Calculated properties

DFT (PBEsol) predicts that MgCuGe in F-43m, No. 216 has a ρ of 5.29 g/cc and an electronic density of states at the Fermi level N(EF) of 0.34 per eV per atom.
r2SCAN+rVV10 predicts that an YCoWO6(100) slab in Pna2_1, No. 33 (spin-unpolarized) has a surface formation energy of 1.6 J m-2.
DFT (r2SCAN) predicts that LaNb3O6 in P6_322, No. 182 (spin-unpolarized) has a mean atomic volume of 14 Å^3/atom.
Meep, on r2SCAN+U with the gap of HSE06 gives Ca5CuO6 in C2/m, No. 12 a WGP extinction ratio at 193 nm of 4.5 dB and a wire-grid polarizer transmittance at 193 nm of 74 %.